DFT results

We ran r²SCAN-L on an Au_Mn center in manganese aluminum (MnAl) in Pm-3m (1 in 16) and found that its electronic DOS in a window of about ±0.4 eV centered on the Fermi energy is 0.708 states/eV per atom, its spin polarisation in the vicinity of the Fermi level is -30.66 %, its total spin moment ms of the cell is 43.69 μ_B and its largest on-site spin moment is 3.124 μ_B.